Q: What does r²SCAN ΔSCF on r²SCAN+rVV10 geometries give for a surface Ru atom (bonded to 9 Ru, and to F of the adsorbate; level with the adsorbate-free surface's top heavy atom; one of 2 alike) beside intact adsorbed hexafluorobutadiene on bare Ru(0001) (coverage 0.99 per nm²) (remark: its lab check passed, but had no case like this)?
A: The Fermi-referenced Ru 3d5/2 XPS binding energy calibrated to a single measured peak is 279.68 eV, the Ru 3d5/2 core-level shift with respect to the substrate line is -0.31 eV, the Ru 3d5/2 BE shift from the substrate line (initial-state part only) is -0.24 eV and the ΔBE_final(Ru 3d5/2) vs. substrate peak is -0.07 eV.